WMo2O8, neutral W-on-Mo antisite in a sheet, 33-atom cell by HSE -> electronic density of states near the Fermi level (within about 0.4 eV) 0.191 states/eV per atom
HfTiNb4Ga6 (C2/m, monoclinic) by WC -> electronic density of states near the Fermi level (within about 0.4 eV) 0.489 states/eV per atom
BaSr2InGaSn2 (Imm2) by GGA-PBEsol -> electronic density of states near the Fermi level (within about 0.4 eV) 0.384 states/eV per atom, mixing energy relative to Ba3InGaSn2 and Sr3InGaSn2 in the Imm2 structure 11.77 meV per atom
CaIr2Zn4 (I4/mmm) by r²SCAN -> electronic density of states near the Fermi level (within about 0.4 eV) 0.511 states/eV per atom
Hf4C3S (R-3m, rhombohedral) by r²SCAN -> electronic density of states near the Fermi level (within about 0.4 eV) 0.305 states/eV per atom
Ti5Si (R32, rhombohedral) by GGA-PBEsol -> electronic density of states near the Fermi level (within about 0.4 eV) 0.990 states/eV per atom
CePtBi (F-43m), Co substituting for Pt, 1 in 8 by GGA-PBEsol -> electronic density of states near the Fermi level (within about 0.4 eV) 2.434 states/eV per atom, spin polarisation in the vicinity of the Fermi level 66.67 %, total spin magnetic moment of the cell 6.686 Bohr magnetons, largest atomic spin magnetic moment 0.747 Bohr magnetons
Mo4W2Si3 (C2, monoclinic) by HSE -> electronic density of states near the Fermi level (within about 0.4 eV) 0.331 states/eV per atom
ScZnGaAl (Pmmm), neutral Sc-on-Al antisite, 32-atom cell by GGA-PBEsol -> electronic density of states near the Fermi level (within about 0.4 eV) 0.392 states/eV per atom
BaRhCuSn2 (F222, orthorhombic) by SG4 -> electronic density of states near the Fermi level (within about 0.4 eV) 0.698 states/eV per atom
Rh2Al5 (P63/mmc), Mo substituting for Rh (12-fold site), 1 in 8 by vdW-DF2 -> electronic density of states near the Fermi level (within about 0.4 eV) 0.323 states/eV per atom
Au7AgGa2Sb2 (I4/mmm, tetragonal), neutral vacant Au site (Va_Au) (12-fold site), 24-site supercell by TM -> electronic density of states near the Fermi level (within about 0.4 eV) 0.434 states/eV per atom
platinum by PBEsol+SOC -> electronic density of states near the Fermi level (within about 0.4 eV) 1.442 states/eV per atom
MnCoFe6Pt2Ni6 (Cm, monoclinic) by r²SCAN -> electronic density of states near the Fermi level (within about 0.4 eV) 0.786 states/eV per atom, spin polarisation in the vicinity of the Fermi level -63.50 %, largest atomic spin magnetic moment 3.702 Bohr magnetons, mixing energy relative to MnFe3PtNi3 and CoFe3PtNi3 in the Cm structure -3.632 meV per atom
CrPd5P (P4/mmm, tetragonal), As substituting for P (As_P), substitution level 1/4 by LDA -> electronic density of states near the Fermi level (within about 0.4 eV) 0.705 states/eV per atom, spin polarisation in the vicinity of the Fermi level 73.87 %, total spin magnetic moment of the cell 13.22 Bohr magnetons, largest atomic spin magnetic moment 3.041 Bohr magnetons
Rb2PdAgF6 (I4/mmm, tetragonal), neutral vacant F site (Va_F) (site 1 of 2), 30-site supercell by WC -> electronic density of states near the Fermi level (within about 0.4 eV) 0.234 states/eV per atom
Ti2FePt2CuAl2 (P-4m2), Ni substituting for Cu, 1 in 4 by r²SCAN -> electronic density of states near the Fermi level (within about 0.4 eV) 0.492 states/eV per atom, spin polarisation in the vicinity of the Fermi level 14.03 %, total spin magnetic moment of the cell 6.522 Bohr magnetons, largest atomic spin magnetic moment 2.099 Bohr magnetons
Cu3AsSe4 (I-42m, tetragonal), vanadium substituting for Cu (site 2 of 2), doped with 6.67% vanadium by r²SCAN -> electronic density of states near the Fermi level (within about 0.4 eV) 0.364 states/eV per atom
Mg3CrPt12 (P4/mmm), Co substituting for Pt (site 3 of 5), 1 in 24 by GGA-PBEsol -> electronic density of states near the Fermi level (within about 0.4 eV) 0.868 states/eV per atom, spin polarisation in the vicinity of the Fermi level 8.60 %, total spin magnetic moment of the cell 5.862 Bohr magnetons, largest atomic spin magnetic moment 2.248 Bohr magnetons
lanthanum titanium trioxide (R-3c, rhombohedral) by GGA-PBEsol -> electronic density of states near the Fermi level (within about 0.4 eV) 0.470 states/eV per atom
L12 Pt3In (Pm-3m), Cu substituting for Pt, 1 in 24 by GGA-PBEsol -> electronic density of states near the Fermi level (within about 0.4 eV) 0.659 states/eV per atom
Y5Si3 (P63/mcm), Na substituting for Si, 16.7% Na by r²SCAN+D3(BJ)-ATM -> electronic density of states near the Fermi level (within about 0.4 eV) 0.741 states/eV per atom
Zr6N (C2/m, monoclinic), P substituting for N (P_N), substitution level 1/4 by r²SCAN -> electronic density of states near the Fermi level (within about 0.4 eV) 0.854 states/eV per atom
Ni2GaO4 (I41/amd, tetragonal), Zn substituting for Ga (Zn_Ga), substitution level 1/4 by HSE -> electronic density of states near the Fermi level (within about 0.4 eV) 0.124 states/eV per atom, spin polarisation in the vicinity of the Fermi level 100 %, total spin magnetic moment of the cell 11 Bohr magnetons, largest atomic spin magnetic moment 1.485 Bohr magnetons